{"compound": "Al3GaInY2N7", "space_group": "Cm, #8", "method": "r²SCAN", "ΔH_f [eV per atom]": -1.18}